First-principles data

* the reaction SiClN(CH3)2* → N(CH3)2* + SiCl* on Si-terminated Mo3Si(110): harmonic transition-state theory on rev-vdW-DF2 (remark: this method missed its lab check on barriers) log10 of the forward rate constant in s⁻¹ (200 °C) 5.7, log10 of the forward rate constant in s⁻¹ (300 °C) 7.0, log10 of the forward rate constant in s⁻¹ (400 °C) 7.9, log10 of the backward rate constant in s⁻¹ (300 °C, per site at unit coverages) 9.1
* CH₃OH* + O* → CH₃O* + OH* on Ru(10-15): harmonic transition-state theory on rev-vdW-DF2 (remark: this method missed its lab check on barriers; the barrier may be too low, as DFT didn't follow the whole path) log10 of the forward rate constant in s⁻¹ (200 °C, per site at unit coverages) 8.5, log10 of the forward rate constant in s⁻¹ (300 °C, per site at unit coverages) 9.1, log10 of the forward rate constant in s⁻¹ (400 °C, per site at unit coverages) 9.5, log10 of the backward rate constant in s⁻¹ (300 °C, per site at unit coverages) 5.2
* C₂H₂(ads) → 2 CH(ads) on Rh(111) with 4.0 preadsorbed I atoms per nm², 1.01 nm² cell: harmonic transition-state theory on optB88-vdW//rev-vdW-DF2 (remark: the same calculation in rev-vdW-DF2 missed its lab check on clean surfaces' barriers; only an estimate, as no saddle converged) log10 of the forward rate constant in s⁻¹ (200 °C) 7.1, log10 of the forward rate constant in s⁻¹ (300 °C) 8.1, log10 of the forward rate constant in s⁻¹ (400 °C) 8.8, log10 of the backward rate constant in s⁻¹ (300 °C, per site at unit coverages) 4.4
* reaction MoH(EtCp)* → Mo(EtCp)* + H* on Mo(110): harmonic transition-state theory on RPBE//rev-vdW-DF2 log10 of the forward rate constant in s⁻¹ (200 °C) 12.5, log10 of the forward rate constant in s⁻¹ (300 °C) 12.6, log10 of the forward rate constant in s⁻¹ (400 °C) 12.8, log10 of the backward rate constant in s⁻¹ (300 °C, per site at unit coverages) 13.1
* reaction hfac* + O* → CF3C(O)CC(CF3)O* + OH* on Ir(211), hfac: hexafluoroacetylacetonate: harmonic transition-state theory on r²SCAN+rVV10//rev-vdW-DF2 (remark: the same calculation in rev-vdW-DF2 missed its lab check on barriers; a much lower path may exist) log10 of the forward rate constant in s⁻¹ (200 °C, per site at unit coverages) -5.1, log10 of the forward rate constant in s⁻¹ (300 °C, per site at unit coverages) -1.9, log10 of the forward rate constant in s⁻¹ (400 °C, per site at unit coverages) 0.4, log10 of the backward rate constant in s⁻¹ (300 °C, per site at unit coverages) -1.8
* reaction Al(N(CH3)2)(Cp)* → Al(N(CH3)2)* + (Cp)* on Al-terminated θ-CuAl2(001): harmonic transition-state theory on optB88-vdW//rev-vdW-DF2 (remark: the same calculation in rev-vdW-DF2 missed its lab check on barriers) log10 of the forward rate constant in s⁻¹ (200 °C) 5.2, log10 of the forward rate constant in s⁻¹ (300 °C) 6.4, log10 of the forward rate constant in s⁻¹ (400 °C) 7.3, log10 of the backward rate constant in s⁻¹ (300 °C, per site at unit coverages) 9.0
* the reaction SiH2CH2CHCH2* → CH2CHCH2* + SiH2* on Ni/Si-terminated NiSi(111): harmonic transition-state theory on r²SCAN+rVV10//rev-vdW-DF2 (remark: the same calculation in rev-vdW-DF2 missed its lab check on barriers) log10 of the forward rate constant in s⁻¹ (200 °C) 3.9, log10 of the forward rate constant in s⁻¹ (300 °C) 5.4, log10 of the forward rate constant in s⁻¹ (400 °C) 6.4, log10 of the backward rate constant in s⁻¹ (300 °C, per site at unit coverages) 0.0
* reaction Rh(C2H4)* → Rh* + C2H4* on Si-terminated MnP-type RhSi(011) (axes b < a < c): harmonic transition-state theory on RPBE//rev-vdW-DF2 log10 of the forward rate constant in s⁻¹ (200 °C) -1.6, log10 of the forward rate constant in s⁻¹ (300 °C) 0.8, log10 of the forward rate constant in s⁻¹ (400 °C) 2.5, log10 of the backward rate constant in s⁻¹ (300 °C, per site at unit coverages) 6.0